Calculated properties

Task: estimate the SCAN result for P substituting for C (site 2 of 2) in TaNbC [Cm] (16.7% P).
Answer: density of states within about 0.4 eV of the Fermi energy 0.367 states/eV per atom

Q: What does HSE06 hybrid DFT give for the (1 1 0) surface plane of yttrium vanadate [I41/amd] (thickness t = 7.5 Å)?
A: The computed Eg is 4.25 eV.
In the lab, bulk YVO4 (I41/amd) shows a band gap of 3.7 eV (host lattice of activated phosphor).

Q: What does PET-OMat-S (machine-learned potential) give for HfTa2Si6 [C222]?
A: The V/N is 15.2 Å³ per atom.

Q: What does BLYP give for N_O in quartz-type germanium(IV) oxide (substituted fraction x = 1/18)?
A: The net spin magnetic moment per cell is 1 Bohr magnetons and the largest on-site spin moment is 0.587 Bohr magnetons.

Q: What does HSE06@PBE give for a neutral O vacancy (next to 2 Al, 1 Ga and 1 Mg) in MgGaAlO4 [Imma] (28-atom cell)?
A: The computed maximum bandgap in the neighbourhood of the Fermi energy is 3.288 eV and the computed E_LUMO − E_HOMO is 3.288 eV.

Task: estimate the DFT-LDA result for Mg4SnPbO8 [F-43m].
Answer: polycrystalline transverse sound velocity 3.535 km s⁻¹ and Debye temperature derived from elastic moduli 524.4 K

Task: estimate the PET-OMat-S+D3(BJ) (machine-learned potential) result for a 2D sheet of HfSnS2Se2 [Pm] (1 layer thick).
Answer: E_f -0.85 eV per atom

Task: estimate the LAK result for the (0 1 0) surface plane of ordered Hg0.25Zn0.75S [Cm] (thickness t = 7.7 Å).
Answer: electron affinity χ 3.74 eV

Task: estimate the DFT-LDA result for the (1 0 0) surface plane of lithium metatantalate [Cmcm] (thickness t = 6.6 Å) (remark: doubtful: it includes the strain energy of another functional's geometry).
Answer: surface energy σ 0.35 J/m2

Task: estimate the PET-OMAD-S (machine-learned potential) result for the (1 0 1) surface plane of L10 PdPt (thickness t = 13.5 Å).
Answer: surface energy σ 1.62 J/m2

Task: estimate the DFT (PBEsol) result for MgZn5Te6 [P1].
Answer: length of lattice vector a 4.319 Å, lattice parameter b 7.111 Å and cell length c 11.47 Å

Q: What does r2SCAN meta-GGA give for Sc5InO9 [Cm] (remark: doubtful: it includes the strain energy of another functional's geometry)?
A: The E_f is -3.45 eV per atom.

Q: What does DFT (PBE) give for GeSiO4 [C2221] (remark: doubtful: it includes the strain energy of another functional's geometry)?
A: The E_f is -2.09 eV per atom.

Q: What does HSE06@PBE give for Pb6S5Se [P-3m1]?
A: The computed lowest direct bandgap is 0.618 eV.

Q: What does DFT-LDA give for S_N (site 5 of 6) in GaAl2N3 [P3m1] (substituted fraction x = 1/24) (remark: doubtful: it includes the strain energy of another functional's geometry)?
A: The substitution energy is 4.13 eV.

Q: What does DFT (PBEsol) give for Ga_Si in FeSi-type rhodium monosilicide (substituted fraction x = 1/16) (remark: doubtful: it includes the strain energy of another functional's geometry)?
A: The substitution energy is 0.36 eV.